We ran hybrid DFT (HSE06) on Cd1 O16 Sn12 Sr3 [P3] and found that its magnetic moment is 0.00 μB per atom.

We ran derived from HSE06, and from the study of doping limits (r2SCAN, against HSE06's band edges) on Ag1 O6 Ta1 Te1 [P312] and found that its span between the two doping limits is -0.16 eV.

When a neutral missing tellurium atom (v_Te) in Cs1 Te3 Y1 Zn1 [Cmcm] (in the tellurium-rich limit) is calculated with r2SCAN+rVV10, the formation energy is 2.91 eV.

We ran learned potential, on a structure that it relaxed and DFT didn't on the (001) surface of Ni5CuP4 [I-4m2] (slab: large) and found that its adsorption energy of H by a learned potential, on a structure that it relaxed and DFT didn't is -0.47 eV, its adsorption energy of S by a learned potential, on a structure that it relaxed and DFT didn't is -0.37 eV and its adsorption energy of H less that of S by a learned potential, on a structure that it relaxed and DFT didn't is -0.10 eV.

We ran OFR2 on Ga1 Rh1 Zr6 [F4_132] and found that its magnetisation is 0.00 T and its size of the spin polarisation at Fermi level is 0.00 %.

When O vacancy in B-Nb2O5 [C2/c] is calculated with the study of a defect in HSE06 (with r2SCAN's lattice and size correction), the distance of the anion vacancy's deepest level from a band edge, by HSE06 is 0.63 eV.

We ran DFT (r2SCAN) on Ge1 Sc1 [Cmcm] and found that its magnetic moment is 0.00 μB per atom.

When TlGa2(BO3)3 [P-62c] is calculated with r2SCAN+rVV10, the density-of-states mass of the electrons is 0.84 mₑ, the density-of-states mass of the holes is 10.61 mₑ, the electrons' least distance to the next band, among the states near their edge is 0.00 eV, the electron mass in the lightest direction is 0.55 mₑ, the electron mass in the heaviest direction is 2.51 mₑ and the distance from the electrons' edge to the other spin's is 0.00 eV.